DFT (r2SCAN) run on TiNi3Cu2 (P4/mmm) finished: density = 8.344 g/cc, mean distance to the closest neighbouring atom = 2.476 Å, cell parameter a = 2.992 Å, c lattice constant = 7.803 Å, mean distance between the copper site and the 12 closest atoms = 2.577 Å
DFT (r2SCAN) run on CuAg (P-6m2) finished: density = 9.760 g/cc, mean distance to the closest neighbouring atom = 2.713 Å, cell parameter a = 2.773 Å, c lattice constant = 4.381 Å, mean distance between the copper site and the 12 closest atoms = 2.743 Å; vs experiment: CuAg (amorphous): density = 9.75 g/cm³ (metallic glass)
DFT (r2SCAN) run on red copper oxide (Pn-3m), sheared by +3% between the [110] and [001] axes finished: lowest optical phonon frequency at Γ (imaginary shown as negative) = 70.49 1/cm
DFT (PBEsol) run on Ag2ScPd2 (C2/m) finished: B0 = 138 GPa
GW (G₀W₀@PBE) run on ScAgO2 (P63/mmc) finished: calculated minimum direct energy gap = 4.003 eV
DFT (PBEsol) run on Sr2Mg2HfScPt4 (C222) finished: cell volume per atom = 22 Å^3/atom
mBEEF run on niobium gallium carbide MAX phase, ε_biax = +0.75% in the (0001) plane finished: mean density of states in a window of roughly ±0.2 eV centred on EF = 0.426 states/eV per atom, strain energy per atom = 1.588 meV/atom, average in-plane normal stress (+ tensile, − compressive) = 2.368 GPa
DFT (r2SCAN) run on Y2HfNbSi2 (P-4m2), lattice fixed to that of Y2TaNbSi2 finished: mean distance to the closest neighbouring atom = 2.832 Å, mean distance between the hafnium site and the 8 closest atoms = 2.806 Å
optB88-vdW run on La3YAs4 (Cmmm) finished: calculated VBM–CBM gap = 0.0 eV
rVV10 run on SnBr2I2 (C2/c), pressurized to 3 GPa finished: lowest optical phonon frequency at Γ (imaginary shown as negative) = 29.55 1/cm
DFT (r2SCAN) run on 2H-carborundum (P63mc), uniaxial [1-100] strain of +2.4% finished: mean transverse normal strain = -0.287 %
hybrid DFT (HSE06) run on ScPt (Cmcm) finished: calculated VBM–CBM gap = 0.0 eV; vs experiment: ScPt (CsCl type, Pm-3m): band gap = 0 eV (a metal, no gap)